Q: What does PBEsol ΔSCF on r2SCAN+rVV10 geometries give for a B atom (in BCl2; bonded to 2 Cl, and to 3 Co of the surface) of the adsorbed product of the step BCl3 → BCl2* + Cl* on bare Co(0001) (coverage 1.19 per nm²) (remark: not checked against measurements; the product may have lower forms)?
A: The XPS chemical shift of B 1s vs. B bonded to 3 Cl in BCl3(g) (adsorbate-free surface work function added) is -4.30 eV.

Task: estimate the DFT-r2SCAN result for the 12 non-hydroxyl O atoms (those within 4 Å of the defect) at interstitial H (charge +1; as a hydroxyl; nearest metals Zn at 2.5 Å, Zn at 2.5 Å, Ga at 2.7 Å, Zn at 2.9 Å and Zn at 3.3 Å) in a-GaZnO (Ga:Zn = 1:5) (remark: not checked against measurements; a learned potential made the glass; without the cell's charged background, about 0.2 eV higher per unit of positive charge).
Answer: average O 1s XPS binding-energy shift (initial-state approximation, referenced to the same atoms without the defect) 0.06 eV

Task: estimate the optB88-vdW//rev-vdW-DF2 result for the reaction Mo(C6H6)* → Mo(cyclo[CCHCHCHCHCH])* + H* on Si-terminated Mo3Si(110) precovered with 17.7 Si per nm² (cell cross-section 1.35 nm^2) (remark: the same calculation in rev-vdW-DF2 missed its lab check on clean surfaces' barriers; the barrier may be far too high, as the path may not begin at the reactant's lowest pose; the surface itself rearranges; the search may have missed a lower arrangement of the layer; the barrier may be too low, as DFT didn't follow the whole path; it binds differently on the clean surface).
Answer: TS energy shift, covered minus clean surface, gas-referenced -0.11 eV

Task: estimate the DFT-HSE06 result for a Pd interstitial defect (Pd_i) in rutile tin(IV) oxide (space group P4_2/mnm) (lowest-energy state along the hop path) (remark: not checked against measurements).
Answer: relaxation volume at charge +2, Fermi level at the top of the valence band 13.2 Å3 and defect relaxation volume in charge state +2 at EF = E_CBM 30.8 Å3

Task: estimate the TASK result for Zn_Hf near the a-HfO2/a-InGa3Zn2O8 interface (z = 5.6 Å into a-HfO2 (z = 0 at interface 2), bonding neighbors: 7 O) (remark: one site in one model; a metastable level in HSE06; the glass itself may hold the carrier; includes a wider rearrangement of the stack; involves a charge at which the stack's own anions bond to each other; not converged with the cell's size; the same calculation in HSE06 missed its lab check).
Answer: (0/-1) charge transition level above the a-InGa3Zn2O8 VBM 0.38 eV

Q: What does DFT-r2SCAN give for an O atom (bonded to 2 In and 1 Ga; 3.85 Å from the defect) at interstitial H (charge +1; as a hydroxyl; nearest metals Ga at 2.4 Å, Zn at 2.5 Å, Ga at 3.1 Å, Ga at 3.2 Å and Ga at 3.3 Å) in amorphous In-Ga-Zn oxide (In:Ga:Zn = 1:4:1) (remark: such values missed their lab check; a learned potential made the glass; includes a lasting rearrangement of the glass)?
A: The ¹⁷O quadrupole coupling C_Q (eQV_zz/h) is 5.14 MHz and the electric field gradient asymmetry parameter is 0.54.

Q: What does rev-vdW-DF2 give for an adlayer of CN on Al-terminated NiAl(100) (1.0 nm² cell) (remark: the surface itself rearranges; at best metastable in rev-vdW-DF2)?
A: The Φ at 10.0 adsorbates per nm² is 7.45 eV, the Δq_Bader per adsorbate (mean, negative for electron gain) at 10.0 nm⁻² is -1.00 e, the Φ at 12.1 adsorbates per nm² is 8.28 eV and the Δq_Bader per adsorbate (mean, negative for electron gain) at 12.1 nm⁻² is -0.94 e.

Q: What does DFT-HSE06 give for Ga-site Fe next to Ga-site Sc (Fe_Ga–Sc_Ga) in wurtzite gallium mononitride (charge +1, spin 2, about C1 symmetry, nucleus: Ga with 4 N at 1.93 to 1.99 Å, 3.19 Å from the atom with the most spin) (remark: the isotropic part lacks core polarization)?
A: The isotropic hyperfine parameter a(⁶⁹Ga) is 16.8 MHz and the ⁶⁹Ga anisotropic hyperfine parameter b (A∥ = a + 2b) is 1.43 MHz.

Q: What does LC-ωPBE-D3(BJ)/SMD//B3LYP-D4 give for Ga-O bond breaking by H2O in the water-solvated GaF2(H2O)-OGa(OH)2(H2O) cluster model of Ga2O3 (hydrolyzed in pure water, 3 more waters included explicitly) (remark: this method missed its lab check; includes the metal's uptake of water; the metal may hold too few waters; forms with a further bridge, which can be much lower, were left out)?
A: The Gibbs free energy change from the separated reactants to the product complex at 25 °C is -9.4 kJ/mol.

Q: What does r2SCAN+rVV10 give for the band of the bend of OH bonded to Si (mixed with the Si-O stretch of OH bonded to Si; motion of the slab's own bonds; the lower in wavenumber of 2 such; 3 modes per cell) at the reacting site after the step Zn-O-H* + HfCl4 → Zn-O-HfCl3* + HCl (earlier: ZnMe2 binds at O-H and loses Me as CH4, then H2O replaces the grafted group's Me with OH, releasing CH4) on Q³ α-cristobalite SiO2(101) surface (4.9 SiOH nm⁻²) (supercell cross-section 1.6 nm²) (remark: such values missed their lab check in r2SCAN+rVV10; the product may have lower forms)?
A: The harmonic band position averaged over modes with intensities as weights is 905 cm^-1.

Q: What does DFT-HSE06 give for Si-site Al next to a F interstitial defect (Al_Si–F_i) in 4H-carborundum (4H polytype, charge -1, spin 1/2, on the hexagonal site of Si, about C1 symmetry, nucleus: C with 4 Si at 1.88 to 1.89 Å, 2.8 Å from the atom with the most spin) (remark: this charge is never the stable one)?
A: The isotropic HFCC for ¹³C is 21.4 MHz, the ¹³C anisotropic hyperfine parameter b (A∥ = a + 2b) is 6.40 MHz, the Voronoi spin population of the atom is 0.059 electrons, the local s-channel spin population (PAW-sphere projection) is 0.004 electrons and the atomic p spin population ρp (PAW sphere) is 0.033 electrons.

Task: estimate the ωB97X-D3(BJ) result for the gas-phase insertion Ti(CH3)Cl3 + SiCl2 → Ti(SiCl3)(CH3)Cl2.
Answer: ΔrS(298 K, 1 bar) -156.2 J/(mol K) and change in zero-point energy on reaction 2.5 kJ/mol